First-principles data

CrWPt6 in P-6m2, hexagonal
functional: DFT (r2SCAN)
remark: doubtful: two programs disagree under PBEsol
average distance from each atom to its closest neighbor: 2.742 Å

BaNiGa2 in Cmcm, +3.38% shear strain between [001] and [010]
functional: DFT (r2SCAN)
average distance from each atom to its closest neighbor: 2.639 Å
shortest bond length from Ni to its first coordination sphere: 2.446 Å
longest center-to-vertex distance in the Ni coordination polyhedron: 2.497 Å

Ti3Au5 in P4/mmm, +0.75% shear strain between [001] and [100]
functional: DFT (r2SCAN)
average distance from each atom to its closest neighbor: 2.798 Å
shortest bond length from Ti to its first coordination sphere: 2.792 Å
longest center-to-vertex distance in the Ti coordination polyhedron: 2.953 Å

HfV in Pm-3m, cubic, spins up-up-down-down
functional: DFT (PBEsol)
average distance from each atom to its closest neighbor: 2.824 Å

Ti4W5 in I4/mmm, +3.6% uniaxial strain along [100], other dimensions held
functional: DFT (r2SCAN)
average distance from each atom to its closest neighbor: 2.724 Å
shortest bond length from W to its first coordination sphere: 2.707 Å
longest center-to-vertex distance in the W coordination polyhedron: 3.163 Å

CoNi2Ge in P4/mmm, tetragonal, on the lattice of CoNi2Sn
functional: DFT (PBEsol)
average distance from each atom to its closest neighbor: 2.578 Å
avg. NN distance at the Ge site (12 neighbors): 2.599 Å

Co3CuSe4S4 in C2/m, monoclinic, +3% shear strain between [010] and [100]
functional: DFT (r2SCAN)
average distance from each atom to its closest neighbor: 2.276 Å
shortest bond length from Cu to its first coordination sphere: 2.260 Å
longest center-to-vertex distance in the Cu coordination polyhedron: 2.261 Å

PdNiCuSn in Pmmm, orthorhombic, +1.2% shear strain between [001] and [010]
functional: DFT (r2SCAN)
average distance from each atom to its closest neighbor: 2.666 Å
shortest bond length from Cu to its first coordination sphere: 2.666 Å
longest center-to-vertex distance in the Cu coordination polyhedron: 2.763 Å

ZnNiO2 in R3m, rhombohedral, spins up-up-down-down
functional: DFT (PBEsol)
average distance from each atom to its closest neighbor: 1.939 Å

Pb2MgZnS4 in Pm, monoclinic, on the lattice of Pb2MgZnSe4
functional: hybrid DFT (HSE06)
average distance from each atom to its closest neighbor: 2.484 Å
avg. 1NN shell distance (S site): 2.554 Å

CaCu in Pm-3m, cubic, on the lattice of CaZn
functional: DFT (r2SCAN)
average distance from each atom to its closest neighbor: 3.163 Å
avg. NN distance at the Cu site (8 neighbors): 3.163 Å

Au2HgSnSSe3 in Cm, on the lattice of Ag2HgSnSSe3
functional: DFT (PBEsol)
remark: doubtful
average distance from each atom to its closest neighbor: 2.501 Å

LiMgCu12Al2 in Imm2, orthorhombic, +1.6% biaxial strain in the (010) plane, other dimensions held
functional: DFT (r2SCAN)
average distance from each atom to its closest neighbor: 2.567 Å
shortest bond length from Li to its first coordination sphere: 2.585 Å
longest center-to-vertex distance in the Li coordination polyhedron: 2.624 Å

Co3Pt2Al3 in R-3m, rhombohedral, on the lattice of Co3Pt2Ni3
functional: DFT (r2SCAN)
average distance from each atom to its closest neighbor: 2.421 Å
avg. NN distance at the Al site (8 neighbors): 2.521 Å

HfSnSSe3, sheet
functional: DFT (r2SCAN)
average distance from each atom to its closest neighbor: 2.618 Å
out-of-plane distance between the outermost atoms: 3.135 Å
lattice parameter along the a axis: 3.748 Å
b-axis length: 6.629 Å
avg. NN distance at the Hf site (6 neighbors): 2.648 Å

Ta7W in C2/m, monoclinic, +4.5% shear strain between [010] and [001]
functional: DFT (r2SCAN)
average distance from each atom to its closest neighbor: 2.772 Å
shortest bond length from W to its first coordination sphere: 2.758 Å
longest center-to-vertex distance in the W coordination polyhedron: 2.894 Å

ZrO2, sheet
functional: DFT (r2SCAN)
average distance from each atom to its closest neighbor: 2.115 Å
out-of-plane distance between the outermost atoms: 1.910 Å
lattice parameter along the a axis: 3.270 Å
avg. NN distance at the O site (3 neighbors): 2.115 Å

CsRbK2Sr4Bi4 in I4mm, tetragonal, +1.6% biaxial strain in the (001) plane, other dimensions held
functional: DFT (r2SCAN)
average distance from each atom to its closest neighbor: 3.496 Å
shortest bond length from K to its first coordination sphere: 3.666 Å
longest center-to-vertex distance in the K coordination polyhedron: 3.666 Å

Hf3SiO in Cmcm, orthorhombic, on the lattice of Ti3SiO
functional: DFT (r2SCAN)
average distance from each atom to its closest neighbor: 2.202 Å
avg. NN distance at the Hf site (2 neighbors): 2.146 Å

Pb5SnSe6 in P-3m1, trigonal, +3% biaxial strain in the (11-20) plane, other dimensions held
functional: hybrid DFT (HSE06)
average distance from each atom to its closest neighbor: 3.111 Å
shortest bond length from Sn to its first coordination sphere: 3.070 Å
longest center-to-vertex distance in the Sn coordination polyhedron: 3.121 Å

W3Ta7 in C2/m, monoclinic, on the lattice of Nb3Ta7
functional: DFT (r2SCAN)
average distance from each atom to its closest neighbor: 2.834 Å
avg. NN distance at the W site (8 neighbors): 2.857 Å

AgAsF4 in Pmn21, orthorhombic, on the lattice of AgSbF4
functional: DFT (PBEsol)
average distance from each atom to its closest neighbor: 2.020 Å
avg. NN distance at the As site (6 neighbors): 2.162 Å

In7NAs6 in R3m, rhombohedral, +1.6% biaxial strain in the (0001) plane, other dimensions held
functional: DFT (r2SCAN)
average distance from each atom to its closest neighbor: 2.565 Å
shortest bond length from N to its first coordination sphere: 2.170 Å
longest center-to-vertex distance in the N coordination polyhedron: 2.170 Å

Mn2SiGe in P21, monoclinic, +1.6% biaxial strain in the (001) plane, other dimensions held
functional: DFT (PBEsol)
average distance from each atom to its closest neighbor: 2.323 Å
shortest bond length from Ge to its first coordination sphere: 2.350 Å
longest center-to-vertex distance in the Ge coordination polyhedron: 2.881 Å